First-principles data

## ThGeSe (I4/mmm), +2.4% uniaxial strain along [100], other dimensions held
DFT-PBEsol results
ΔE vs. the undeformed cell: 6.646 meV/atom
applied uniaxial stress (σ > 0 for tension): 3.775 GPa

## SnSiO4 (No. 65), +1.5% (001) biaxial strain, out-of-plane dimension fixed
SevenNet-0+D3(BJ) (machine-learned potential) results
ΔE vs. the undeformed cell: 7.286 meV/atom
mean in-plane normal stress in the tension-positive convention: 7.433 GPa

## GeSi4C7 (No. 174), sheared by +1.5% between the [11-20] and [1-100] axes
PBE+D3(BJ) results
ΔE vs. the undeformed cell: 1.649 meV/atom
τ: 2.735 GPa

## yuanjiangite (AuSn), under biaxial strain of +1% in the (10-10) plane
PET-OMat-S (machine-learned potential) results
ΔE vs. the undeformed cell: 1.120 meV/atom
mean in-plane normal stress in the tension-positive convention: 0.791 GPa

## barium copper tin selenide (No. 40), under biaxial strain of -1% in the (001) plane
DFT-PBE results
ΔE vs. the undeformed cell: 1.377 meV/atom
mean in-plane normal stress in the tension-positive convention: -0.744 GPa

## B6N5P (Cm), -2.4% biaxial strain in the (001) plane
GFN1-xTB (tight binding) results
ΔE vs. the undeformed cell: 19.14 meV/atom
mean in-plane normal stress in the tension-positive convention: -19.39 GPa

## CuPt-ordered InGaSb2, under biaxial strain of -2% in the (11-20) plane
PET-OMat-S (machine-learned potential) results
ΔE vs. the undeformed cell: 6.591 meV/atom
mean in-plane normal stress in the tension-positive convention: -1.629 GPa

## Pb5CdTe6 (No. 12), +3% uniaxial deformation along [010]
GFN1-xTB (tight binding) results
ΔE vs. the undeformed cell: 3.917 meV/atom
applied uniaxial stress (σ > 0 for tension): 1.464 GPa

## TiNbCuAl5 (No. 123), under biaxial strain of +2% in the (001) plane
PET-MAD-S 1.6 (machine-learned potential) results
ΔE vs. the undeformed cell: 9.500 meV/atom
mean in-plane normal stress in the tension-positive convention: 4.776 GPa

## Ti5Al2C3 (No. 166), under biaxial strain of -1.5% in the (0001) plane
PET-MAD-S 1.6 (machine-learned potential) results
ΔE vs. the undeformed cell: 6.240 meV/atom
mean in-plane normal stress in the tension-positive convention: -5.067 GPa

## TaNbCo4 (No. 187), +2% (0001) biaxial strain, out-of-plane dimension fixed
DFT-PBEsol results
remark: doubtful
ΔE vs. the undeformed cell: 15.18 meV/atom

## Be2YN2Cl (P-6m2), +1.6% biaxial strain in the (0001) plane, other dimensions held
PET-OMat-S (machine-learned potential) results
ΔE vs. the undeformed cell: 6.099 meV/atom
mean in-plane normal stress in the tension-positive convention: 5.043 GPa